## ZnLaFrSe3 [Cmcm, No. 63]
r2SCAN+rVV10 results
distance to the next valence band: 0.00 eV

## Ru3Rh [Pmmn]
r2SCAN results
wavelength (dip in reflectance): 720 nm
reflectance (dip in reflectance): 69 %

## NiIrSb [P4/nmm]
r2SCAN results
mean Bader basin volume (Ni): 11.1 Å³
mean Bader basin volume (Ir): 19.3 Å³
mean Bader basin volume (Sb): 15.9 Å³

## Au5Cs8At [I-4, No. 82]
r2SCAN results
plasma frequency: 0.99 eV
rms Fermi velocity: 1.47 ×10⁵ m/s
resistivity times mean free path: 77.4 ×10⁻¹⁶ Ω m²
lowest plasma frequency: 0.91 eV
highest plasma frequency: 1.03 eV
resistivity times mean free path along best axis: 72.8 ×10⁻¹⁶ Ω m²